* zinc-blende GaAs, C replacing Ga, charge 0, 1 unpaired e⁻, defect conc. 1E20/cm³: r2SCAN + T-matrix and Boltzmann transport (remark: this method missed its lab check; leaves out scattering by the defect's spin or reorientation; the change in the bonds probably reaches beyond the atoms calculated) avg. phonon-defect relaxation rate 1/τ_def (f = 0.5 THz) 0.062 ns⁻¹, avg. phonon-defect relaxation rate 1/τ_def (f = 1 THz) 1.2 ns⁻¹, avg. phonon-defect relaxation rate 1/τ_def (f = 1.5 THz) 8.8 ns⁻¹, avg. phonon-defect relaxation rate 1/τ_def (f = 2 THz) 33 ns⁻¹, avg. phonon-defect relaxation rate 1/τ_def (f = 3 THz) 64 ns⁻¹, avg. phonon-defect relaxation rate 1/τ_def (f = 4 THz) 27 ns⁻¹
* cubic C (Fd3̄m, #227), interstitial Si, charge q = 0, 2S = 2, n_def = 1×10²⁰ cm⁻³: r2SCAN + T-matrix and Boltzmann transport (remark: this method missed its lab check; leaves out scattering by the defect's spin or reorientation) avg. phonon-defect relaxation rate 1/τ_def (f = 4 THz) 1.3 ns⁻¹, avg. phonon-defect relaxation rate 1/τ_def (f = 6 THz) 10 ns⁻¹, avg. phonon-defect relaxation rate 1/τ_def (f = 8 THz) 97 ns⁻¹, avg. phonon-defect relaxation rate 1/τ_def (f = 12 THz) 260 ns⁻¹, avg. phonon-defect relaxation rate 1/τ_def (f = 16 THz) 230 ns⁻¹, avg. phonon-defect relaxation rate 1/τ_def (f = 24 THz) 140 ns⁻¹
* wurtzite AlN (P6₃mc, #186), Ti replacing Al, [defect] = 1×10²⁰ cm⁻³, q = +1, ignoring scattering from mobile carriers: PBEsol (partly with r2SCAN force constants) + T-matrix and Boltzmann transport (remark: the same calculation in r2SCAN missed its lab check on dopants that give free carriers; the defect's scattering is probably a little low) avg. phonon-defect relaxation rate 1/τ_def (f = 2 THz) 0.28 ns⁻¹, avg. phonon-defect relaxation rate 1/τ_def (f = 3 THz) 1.6 ns⁻¹, avg. phonon-defect relaxation rate 1/τ_def (f = 4 THz) 6.2 ns⁻¹, avg. phonon-defect relaxation rate 1/τ_def (f = 6 THz) 74 ns⁻¹, avg. phonon-defect relaxation rate 1/τ_def (f = 8 THz) 46 ns⁻¹, avg. phonon-defect relaxation rate 1/τ_def (f = 12 THz) 35 ns⁻¹
* β-SiC, Mn replacing C, net charge +2, 3 unpaired e⁻, Mn relaxes off-site to a V-Mn_i-like complex, 1E20 defects/cc, no scattering by free electrons or holes: PBEsol (partly with r2SCAN force constants) + T-matrix and Boltzmann transport (remark: the same calculation in r2SCAN missed its lab check on dopants that give free carriers; the defect's scattering is probably a little low; leaves out scattering by the defect's spin or reorientation; from a small supercell, whose images affect the defect strongly) avg. phonon-defect relaxation rate 1/τ_def (f = 2 THz) 1.4 ns⁻¹, avg. phonon-defect relaxation rate 1/τ_def (f = 3 THz) 27 ns⁻¹, avg. phonon-defect relaxation rate 1/τ_def (f = 4 THz) 170 ns⁻¹, avg. phonon-defect relaxation rate 1/τ_def (f = 6 THz) 180 ns⁻¹, avg. phonon-defect relaxation rate 1/τ_def (f = 8 THz) 210 ns⁻¹, avg. phonon-defect relaxation rate 1/τ_def (f = 12 THz) 190 ns⁻¹
* α-Al₂O₃, Ta replacing Al, [defect] = 1×10²⁰ cm⁻³, q = +2, ignoring scattering from mobile carriers: PBEsol (partly with r2SCAN force constants) + T-matrix and Boltzmann transport (remark: the same calculation in r2SCAN missed its lab check on dopants that give free carriers; the defect's scattering is probably a little low) avg. phonon-defect relaxation rate 1/τ_def (f = 2 THz) 6.8 ns⁻¹, avg. phonon-defect relaxation rate 1/τ_def (f = 3 THz) 260 ns⁻¹, avg. phonon-defect relaxation rate 1/τ_def (f = 4 THz) 290 ns⁻¹, avg. phonon-defect relaxation rate 1/τ_def (f = 6 THz) 100 ns⁻¹, avg. phonon-defect relaxation rate 1/τ_def (f = 8 THz) 140 ns⁻¹, avg. phonon-defect relaxation rate 1/τ_def (f = 12 THz) 180 ns⁻¹
* α-Ga2O3 (R-3c), C on O's site, charge +4, C relaxed off the site, like an interstitial beside a vacancy, no free-carrier scattering, 1e20 defects/cm³: r2SCAN + T-matrix and Boltzmann transport (remark: this method missed its lab check on dopants that give free carriers; the defect's scattering is probably a little low) avg. phonon-defect relaxation rate 1/τ_def (f = 1.5 THz) 30 ns⁻¹, avg. phonon-defect relaxation rate 1/τ_def (f = 2 THz) 180 ns⁻¹, avg. phonon-defect relaxation rate 1/τ_def (f = 3 THz) 380 ns⁻¹, avg. phonon-defect relaxation rate 1/τ_def (f = 4 THz) 260 ns⁻¹, avg. phonon-defect relaxation rate 1/τ_def (f = 6 THz) 250 ns⁻¹, avg. phonon-defect relaxation rate 1/τ_def (f = 8 THz) 280 ns⁻¹
* bixbyite In₂O₃, H replacing O, [defect] = 1×10²⁰ cm⁻³, q = +1, ignoring scattering from mobile carriers: PBEsol (partly with r2SCAN force constants) + T-matrix and Boltzmann transport (remark: the same calculation in r2SCAN missed its lab check on dopants that give free carriers; the defect's scattering is probably a little low; rough, as an atom is too loosely held to be harmonic) avg. phonon-defect relaxation rate 1/τ_def (f = 0.5 THz) 0.11 ns⁻¹, avg. phonon-defect relaxation rate 1/τ_def (f = 1 THz) 2.2 ns⁻¹, avg. phonon-defect relaxation rate 1/τ_def (f = 1.5 THz) 20 ns⁻¹, avg. phonon-defect relaxation rate 1/τ_def (f = 2 THz) 81 ns⁻¹, avg. phonon-defect relaxation rate 1/τ_def (f = 3 THz) 50 ns⁻¹, avg. phonon-defect relaxation rate 1/τ_def (f = 4 THz) 47 ns⁻¹
* wurtzite BeO (P63mc), C on Be's site, charge -4, C relaxed off the site, like an interstitial beside a vacancy, no free-carrier scattering, 1e20 defects/cm³: HSE06 (partly with r2SCAN force constants) + T-matrix and Boltzmann transport (remark: the same calculation in r2SCAN missed its lab check on dopants that give free carriers; the defect's scattering is probably a little low) avg. phonon-defect relaxation rate 1/τ_def (f = 3 THz) 13 ns⁻¹, avg. phonon-defect relaxation rate 1/τ_def (f = 4 THz) 64 ns⁻¹, avg. phonon-defect relaxation rate 1/τ_def (f = 6 THz) 300 ns⁻¹, avg. phonon-defect relaxation rate 1/τ_def (f = 8 THz) 310 ns⁻¹, avg. phonon-defect relaxation rate 1/τ_def (f = 12 THz) 280 ns⁻¹, avg. phonon-defect relaxation rate 1/τ_def (f = 16 THz) 350 ns⁻¹
* zinc-blende GaP (F-43m), interstitial Mg, charge +2, no free-carrier scattering, 1e20 defects/cm³: r2SCAN + T-matrix and Boltzmann transport (remark: this method missed its lab check on dopants that give free carriers; the defect's scattering is probably a little low) avg. phonon-defect relaxation rate 1/τ_def (f = 0.5 THz) 0.0036 ns⁻¹, avg. phonon-defect relaxation rate 1/τ_def (f = 1 THz) 0.078 ns⁻¹, avg. phonon-defect relaxation rate 1/τ_def (f = 1.5 THz) 0.64 ns⁻¹, avg. phonon-defect relaxation rate 1/τ_def (f = 2 THz) 4.0 ns⁻¹, avg. phonon-defect relaxation rate 1/τ_def (f = 3 THz) 61 ns⁻¹
* cubic BP, As replacing B, [defect] = 1×10²⁰ cm⁻³, q = +2, ignoring scattering from mobile carriers: HSE06 (partly with r2SCAN force constants) + T-matrix and Boltzmann transport (remark: the same calculation in r2SCAN missed its lab check on dopants that give free carriers; from a small supercell, whose images affect the defect strongly) avg. phonon-defect relaxation rate 1/τ_def (f = 1.5 THz) 0.17 ns⁻¹, avg. phonon-defect relaxation rate 1/τ_def (f = 2 THz) 0.62 ns⁻¹, avg. phonon-defect relaxation rate 1/τ_def (f = 3 THz) 4.9 ns⁻¹, avg. phonon-defect relaxation rate 1/τ_def (f = 4 THz) 39 ns⁻¹, avg. phonon-defect relaxation rate 1/τ_def (f = 6 THz) 170 ns⁻¹, avg. phonon-defect relaxation rate 1/τ_def (f = 8 THz) 100 ns⁻¹
* beta-Si3N4 (P63/m), Se on N's site, 2c (on the threefold axis) N site, charge +1, no free-carrier scattering, 1e20 defects/cm³: r2SCAN + T-matrix and Boltzmann transport (remark: this method missed its lab check on dopants that give free carriers; the defect's scattering is probably a little low; this method makes the pure crystal's conductivity far too high) avg. phonon-defect relaxation rate 1/τ_def (f = 2 THz) 1.6 ns⁻¹, avg. phonon-defect relaxation rate 1/τ_def (f = 3 THz) 32 ns⁻¹, avg. phonon-defect relaxation rate 1/τ_def (f = 4 THz) 280 ns⁻¹, avg. phonon-defect relaxation rate 1/τ_def (f = 6 THz) 130 ns⁻¹, avg. phonon-defect relaxation rate 1/τ_def (f = 8 THz) 100 ns⁻¹, avg. phonon-defect relaxation rate 1/τ_def (f = 12 THz) 110 ns⁻¹
* B3 AlAs, Sb replacing Al, 1 × 10²⁰ neutral defects per cubic centimeter: HSE06 (partly with r2SCAN force constants) + T-matrix and Boltzmann transport (remark: the same calculation in r2SCAN missed its lab check; from a small supercell, whose images affect the defect strongly; the force constants are rough) avg. phonon-defect relaxation rate 1/τ_def (f = 0.5 THz) 0.40 ns⁻¹, avg. phonon-defect relaxation rate 1/τ_def (f = 1 THz) 20 ns⁻¹, avg. phonon-defect relaxation rate 1/τ_def (f = 1.5 THz) 280 ns⁻¹, avg. phonon-defect relaxation rate 1/τ_def (f = 2 THz) 95 ns⁻¹, avg. phonon-defect relaxation rate 1/τ_def (f = 3 THz) 79 ns⁻¹, avg. phonon-defect relaxation rate 1/τ_def (f = 4 THz) 65 ns⁻¹
* diamond cubic Si, substitutional Au, [defect] = 1×10²⁰ cm⁻³, q = -1, ignoring scattering from mobile carriers: HSE06 (partly with r2SCAN force constants) + T-matrix and Boltzmann transport (remark: the same calculation in r2SCAN missed its lab check on dopants that give free carriers; rough, as its electronic state depends on the k-points; the force constants are rough) avg. phonon-defect relaxation rate 1/τ_def (f = 1 THz) 3.6 ns⁻¹, avg. phonon-defect relaxation rate 1/τ_def (f = 1.5 THz) 110 ns⁻¹, avg. phonon-defect relaxation rate 1/τ_def (f = 2 THz) 580 ns⁻¹, avg. phonon-defect relaxation rate 1/τ_def (f = 3 THz) 220 ns⁻¹, avg. phonon-defect relaxation rate 1/τ_def (f = 4 THz) 150 ns⁻¹, avg. phonon-defect relaxation rate 1/τ_def (f = 6 THz) 130 ns⁻¹
* sphalerite-type CdTe, Zn replacing Cd, 1 × 10²⁰ neutral defects per cubic centimeter: PBEsol (partly with r2SCAN force constants) + T-matrix and Boltzmann transport (remark: the same calculation in r2SCAN missed its lab check; a lower structure may have been missed; this charge state may not be the stable one) avg. phonon-defect relaxation rate 1/τ_def (f = 0.5 THz) 0.14 ns⁻¹, avg. phonon-defect relaxation rate 1/τ_def (f = 1 THz) 9.4 ns⁻¹, avg. phonon-defect relaxation rate 1/τ_def (f = 1.5 THz) 33 ns⁻¹
* diamond-cubic Ge (Fd-3m), Ti on Ge's site, neutral, 1e20 defects/cm³: HSE06 (partly with r2SCAN force constants) + T-matrix and Boltzmann transport (remark: the same calculation in r2SCAN missed its lab check; from a small supercell, whose images affect the defect strongly) avg. phonon-defect relaxation rate 1/τ_def (f = 0.5 THz) 0.12 ns⁻¹, avg. phonon-defect relaxation rate 1/τ_def (f = 1 THz) 2.3 ns⁻¹, avg. phonon-defect relaxation rate 1/τ_def (f = 1.5 THz) 22 ns⁻¹, avg. phonon-defect relaxation rate 1/τ_def (f = 2 THz) 150 ns⁻¹, avg. phonon-defect relaxation rate 1/τ_def (f = 3 THz) 68 ns⁻¹, avg. phonon-defect relaxation rate 1/τ_def (f = 4 THz) 15 ns⁻¹
* zinc-blende GeSi (F-43m), Bi on Si's site, ordered model, charge +1, no free-carrier scattering, 1e20 defects/cm³: HSE06 (partly with r2SCAN force constants) + T-matrix and Boltzmann transport (remark: the same calculation in r2SCAN missed its lab check on dopants that give free carriers; from a small supercell, whose images affect the defect strongly; the real, disordered material conducts heat much less well) avg. phonon-defect relaxation rate 1/τ_def (f = 0.5 THz) 0.069 ns⁻¹, avg. phonon-defect relaxation rate 1/τ_def (f = 1 THz) 1.9 ns⁻¹, avg. phonon-defect relaxation rate 1/τ_def (f = 1.5 THz) 50 ns⁻¹, avg. phonon-defect relaxation rate 1/τ_def (f = 2 THz) 210 ns⁻¹, avg. phonon-defect relaxation rate 1/τ_def (f = 3 THz) 52 ns⁻¹, avg. phonon-defect relaxation rate 1/τ_def (f = 4 THz) 50 ns⁻¹